First-principles data

According to r²SCAN, Co8Pt3 [C2/m] (remark: doubtful: it includes the strain energy of another functional's geometry) has a formation enthalpy of -0.1 eV/atom. According to BEEF-vdW, Ti5TaPt6 [Cmmm, orthorhombic] (remark: doubtful: it includes the strain energy of another functional's geometry) has a formation enthalpy of -0.8 eV/atom. According to PET-OMat-S (machine-learned potential), FeCoPt5 [R3m] has a formation enthalpy of -0.1 eV/atom. At the PET-OMat-S (machine-learned potential) level, La3Hg3Sb4 [I-43d, cubic] shows a formation enthalpy of -0.6 eV/atom. According to SCAN+rVV10, Zr2Hf2C3N [R-3m, rhombohedral] has a formation enthalpy of -1.4 eV/atom. At the r²SCAN level, ScCoTiSi2 [C2/m, monoclinic] shows a formation enthalpy of -0.8 eV/atom. At the HSE06 level, Ni7Sn3 [C2/m, monoclinic] (remark: doubtful: it includes the strain energy of another functional's geometry) shows a formation enthalpy of -0.2 eV/atom. At the optB86b-vdW level, Hf2N2Se [P63/mmc] shows a formation enthalpy of -1.8 eV/atom. According to r²SCAN, SnCu2Zn3O6 [P31m, trigonal] has a formation enthalpy of -1.2 eV/atom. At the r²SCAN level, YAgCuCd [F-43m] shows a formation enthalpy of -0.2 eV/atom. At the MACE-MPA-0 (machine-learned potential) level, Mo2CAs [Pmm2, orthorhombic] (remark: doubtful: it relaxed to a cell whose proportions differ from the given one's by over 8%) shows a formation enthalpy of 0.1 eV/atom. At the GAM level, LaAlWO6 [P312, trigonal] shows a formation enthalpy of -2.4 eV/atom. At the rMS-RPBEl level, Au2CuPbTe4 [I-42m] (remark: doubtful: it includes the strain energy of another functional's geometry) shows a formation enthalpy of -0.1 eV/atom. According to BEEF-vdW, TiZrSnS6 [R3, rhombohedral] has a formation enthalpy of -1.1 eV/atom. According to r²SCAN+D3(BJ), Hf3Se4Te2 [C2/m, monoclinic] has a formation enthalpy of -1.4 eV/atom. At the r²SCAN level, HgZnSeTe [P-4m2] shows a formation enthalpy of -0.4 eV/atom.